DFT results

crystal & symmetry & functional & atomic volume [Å3/atom] \\
\hline
PtNiCu₂ & C2/m & DFT (PBEsol) & 12.1 \\
WMoGe2Si2 & Amm2 & PET-OMat-S (machine-learned potential) & 14.5 \\
In3Se2S & Cm & PBE+D3(BJ) & 28.0 \\
Al₆P₄SbAs & Cm & GFN1-xTB (tight binding) & 21.8 \\
TiVO4 & Cm & DFT (PBE) & 11.8 \\
Mg4SnSiO8 & F-43m & vdW-DF-cx & 10.7 \\
KBiPb & Imma & vdW-DF-cx & 35.6 \\
ordered Si₀.₅Ge₂.₅N₄ & I4̄ & DFT (PBE) & 11.3 \\